Computed values

Within r2SCAN ΔSCF on r2SCAN+rVV10 geometries, a surface Hf atom (bonded to 6 O; 2.3 Å below the adsorbate-free surface's top heavy atom) beside intact adsorbed hexafluoroacetylacetone (enol) on hydroxyl-covered m-HfO₂(-111) with terminal OH at 2.3/nm², bridging OH at 2.3/nm² and H₂O at 2.3/nm² (surface coverage 0.76 nm⁻²) (remark: its lab check passed, but had no case like this; at best metastable, as a reacted form is lower; a bond of the surface opens; less sure for a transition metal in a compound) is found to have a core-level Hf 4f7/2 binding-energy shift (relative to the substrate's own line) of 0.07 eV, an initial-state part of the Hf 4f7/2 shift (relative to the substrate's own line) of 0.00 eV and a final-state (screening) part of the Hf 4f7/2 shift (relative to the substrate's own line) of 0.07 eV.
The band of the bend of OH bonded to Si (mixed with the Si-O stretch of OH bonded to Si; one mode per cell) at the reacting site before the step La-O-H* + Hf(NMe2)4 → La-O-Hf(NMe2)3* + HNMe2 (earlier: LaCp3 binds at O-H and loses Cp as CpH, then H2O replaces the grafted group's Cp with OH, releasing CpH (twice)) on hydroxylated α-cristobalite SiO₂(101) (single silanols, 4.9 OH/nm²) (computational cell 1.6 nm² in area) was studied in rev-vdW-DF2 (remark: such values missed their lab check in r2SCAN+rVV10; other bonds also changed, which the equation doesn't show), where its harmonic wavenumber equals 856 cm-1.
Within optB88-vdW//rev-vdW-DF2, O₃ adsorbed on (111)-oriented iridium after prior adsorption of 1.9 C₅H₅ groups per nm² (slab area 1.61 × 10⁻¹⁴ cm² per cell) (remark: the same calculation in rev-vdW-DF2 missed its lab check on clean surfaces; includes a transfer of charge that depends on the cell, and is probably overstated; an adsorbed state may be short-lived; only a state on top of the layer, and a chemisorbed one may have been missed; it may split as it lands; the layer has a lower arrangement that the search missed) is found to have an adsorption energy (negative if bound) of -1.04 eV.
Within ωB97M-V/SMD//B3LYP-D4, the oxidative attack of H₂O₂ on the Al–P bond of the AlCl₂(H₂O)–PH₂ cluster model of AlP in water (explicit solvation by 3 extra waters, 1 molar etchant, oxidation in more than one elementary step) (remark: this method missed its lab check; includes the metal's uptake of water; the metal may hold too few waters) is found to have a Gibbs energy of the reactant complex relative to the separated reactants (25 °C) of -4.1 kJ/mol, a Gibbs energy of the first transition state relative to the separated reactants (3 H transfers, 25 °C) of 32.0 kJ/mol, a Gibbs energy of the first intermediate relative to the separated reactants (with the bond whole and no new group other than water on the metal, 25 °C) of -63.0 kJ/mol, a Gibbs energy of the second transition state relative to the separated reactants (Al-O forms, 25 °C) of -35.5 kJ/mol, a Gibbs energy of the second intermediate relative to the separated reactants (with the bond whole and a new group other than water on the metal, 25 °C) of -51.1 kJ/mol and a Gibbs energy of the third transition state relative to the separated reactants (2 H transfers, 25 °C) of -25.0 kJ/mol.
The added Zr atom (originally bonded to 6 F) carrying 1 acnac (the surface has 1 F fewer; acnac = 4-iminopent-2-en-2-olate) on β-ZrF₄(100) decorated with a single ZrF₄ unit (periodic surface cell, 1.54 nm² in area) was studied in r2SCAN+rVV10, where its Bader charge of the Zr atom equals 2.79 e, its total Bader charge of the ligands equals -0.46 e, its outward displacement of the Zr atom equals 0.14 Å, its length of the Zr atom's shortest bond to the surface equals 2.11 Å and its number of the Zr atom's remaining bonds to the surface equals 4.
An O atom (neighbours Zn at 1.95 Å (which has 4 O), Zn at 1.95 Å (4 O), Zn at 1.99 Å (3 O), Zn at 2.06 Å (4 O); 2.98 Å from the defect) at an O vacancy (charge 0; the missing O was bonded to 1 Ga and 2 Zn; nearest metals Zn at 1.3 Å, Ga at 1.6 Å, Zn at 1.7 Å, Zn at 3.4 Å and Ga at 3.5 Å) in amorphous Ga-Zn oxide (Ga:Zn = 1:2) was studied in r2SCAN with a full core hole (remark: such values missed their lab check; a learned potential made the glass), where its shift of the onset of the O K-edge absorption (relative to the same atom without the defect) equals -0.45 eV and its shift of the centroid of the O K-edge absorption (relative to the same atom without the defect) equals 0.20 eV.
Within LDA, Ti-doped tetragonal HfO₂ (P42/nmc) with 6.25% of the cation sites substituted (Hf₃₀Ti₂O₆₄ SQS supercell, one configuration, matched to the polar phase's (001) plane at 0% biaxial strain, own lowest-energy orientation) (remark: the same calculation in r2SCAN+rVV10 missed its lab check; the tetragonal cell is distorted, and is tetragonal only on average) is found to have an energy relative to the polar Pca21 film of 56.7 meV per formula unit.
Within RPBE//rev-vdW-DF2, MoCl₅ on Si-terminated tetragonal MoSi₂(112) with 3.2 N(CH₃)₂ nm⁻² preadsorbed (slab area 1.24 × 10⁻¹⁴ cm² per cell) (remark: the same calculation in rev-vdW-DF2 missed its lab check on clean surfaces; an adsorbed state may be short-lived) is found to have a change in adsorption energy from the clean surface (positive if weaker) of 2.08 eV.